beta-PbO<sub>2</sub> (P4<sub>2</sub>/mnm) by r2SCAN meta-GGA -> ΔH<sub>f</sub> -1.0 eV/atom; vs measured: formation enthalpy -277.4 kJ/mol (plattnerite, 298.15 K)
rocksalt-derived Mg<sub>2</sub>NbN<sub>3</sub> (C2/m) by r2SCAN meta-GGA -> ΔH<sub>f</sub> -1.2 eV/atom
NaCe(SO4)2·H2O (P32) by r²SCAN+U -> ΔH<sub>f</sub> -2.1 eV/atom
MgVO<sub>3</sub> (P-1) by r2SCAN meta-GGA -> ΔH<sub>f</sub> -2.8 eV/atom
fluorite CdF<sub>2</sub> by r2SCAN meta-GGA -> ΔH<sub>f</sub> -2.5 eV/atom; vs measured: formation enthalpy -700.4 kJ/mol (298 K, fluorine bomb calorimetry)
Ag<sub>2</sub>CdBr<sub>4</sub> (I-42m) by r²SCAN+rVV10 -> ΔH<sub>f</sub> -0.6 eV/atom
CaAg<sub>2</sub>SnS<sub>4</sub> (I-42m) by r²SCAN+rVV10 -> ΔH<sub>f</sub> -0.8 eV/atom
Y<sub>6</sub>VO<sub>12</sub> (R-3) by r2SCAN meta-GGA -> ΔH<sub>f</sub> -3.5 eV/atom